First-principles data

According to r²SCAN, Mg23Ce6C (Fm-3m, no. 225) has an interband ε2 at 0.5 eV of 106, an interband ε2 at 0.75 eV of 82, an interband ε2 at 1 eV of 53, an interband ε2 at 1.25 eV of 41, an interband ε2 at 1.5 eV of 30 and an interband ε2 at 2 eV of 18.

At the r²SCAN+rVV10 level, C14H14N2O (P-1) shows a mh* at 10° from [1−10] of 1.4 m_0 and a mh* at 16° from [110] of 3.3 m_0.

At the HSE06 level, Ga2Eu3P4 (C2/c, no. 15) shows a calculated direct gap Eg^dir of 0.82 eV.

At the r²SCAN level, MnLa2Si2 (C2/m, no. 12) shows an elastic modulus c44 of 54.5 GPa, an elastic modulus c55 of 37.3 GPa, an elastic modulus c66 of 56.7 GPa, an elastic modulus c15 of -10.3 GPa, an elastic modulus c25 of 2.2 GPa and an elastic modulus c35 of 0.9 GPa.

According to r²SCAN+rVV10, C26H32N2NiO2S4 (P-1) has a mh* at 8° from [110] of 32 m_0.

At the r²SCAN level, Ga3Ni4MgLa2 (P-4m2, no. 115) shows an average atomic basin volume of lanthanum from Bader analysis of 21.8 Å³, an average atomic basin volume of magnesium from Bader analysis of 6.6 Å³, an average atomic basin volume of nickel from Bader analysis of 18.5 Å³ and an average atomic basin volume of gallium from Bader analysis of 18.0 Å³.

According to r²SCAN+rVV10, InSc2K3Te6 (C2/m, no. 12) has an average Bader charge of K of 0.78 e, an average Bader charge of Sc of 1.73 e, an average Bader charge of In of 1.00 e and an average Bader charge of Te of -1.13 e.

At the r²SCAN+rVV10 level, C10H16FeN6O2 (Cc, no. 9) shows a convex hull distance ΔE_hull of 307 meV atom⁻¹, an atomisation energy per atom of 4.47 eV/atom and a density of 1.58 g cm⁻³.

At the r²SCAN level, In3Ho (Pm-3m, no. 221) shows a σ_abs/V for a small spherical nanoparticle in water at λ = 400–700 nm of 12 μm²/μm³ and a σ_abs/V for a small spherical nanoparticle in water at λ = 700–1350 nm of 3.6 μm²/μm³.

According to r²SCAN, SnPtNd (P-62m, no. 189) has a R at λ = 450 nm of 47 %, a R at λ = 550 nm of 51 %, a R at λ = 633 nm of 52 % and a R at λ = 650 nm of 52 %.

According to r²SCAN, SnHf4GeN2 (P-6m2, no. 187) has a CIELAB lightness of 78, a CIELAB a* of -1, a CIE b* of -3 and a chroma C* of 3.

According to r²SCAN+rVV10, MgCuTl2Cl5 (Cmc2_1, no. 36) has a principal EFG component Vzz at the Cu site of 6.93 ×10²¹ V/m², a η of the EFG at Cu of 0.25, a magnitude of the Cu quadrupole coupling constant of 36.9 MHz, a Cu NQR frequency ν_NQR (highest line) of 18.6 MHz, a principal EFG component Vzz at the Mg site of 0.54 ×10²¹ V/m² and a η of the EFG at Mg of 0.65.

According to r²SCAN+rVV10 shifted to the HSE06 gap, C8H10Br2MnN4O2 (C2/c) has a photon energy hν at the 1 per micron onset of direct absorption of 2.76 eV, a calculated offset of the absorption onset above the band gap of 0.01 eV, a photon energy hν at the 10 per micron onset of direct absorption of 4.26 eV, a direct-transition absorption coefficient α(589 nm) of 0.00 per μm and an ideal solar conversion efficiency of a 0.5 micron thick PV cell without phonon-assisted absorption of 6.5 %.

According to r²SCAN, Zn5Mg4Sc (P4/mmm, no. 123) has an incompressibility K of 61.0 GPa.

At the r²SCAN+U+rVV10 level, CrBr2F2 (Cmmm, no. 65) shows a net magnetization of 0.00 Bohr magnetons per atom.

At the r²SCAN+rVV10 level, KSb2Se4 (P-1) shows a DOS effective mass md* of the conduction band of 1.9 m_0, an electron effective density of states (Nc) at room temperature of 6.4e+19 cm^-3, an E_CB2 − E_CB1 of 0.11 eV, an effective mass of holes of 0.92 m_0, a hole density-of-states effective mass of 1.5 m_0 and a NV (300 K) of 4.5e+19 cm^-3.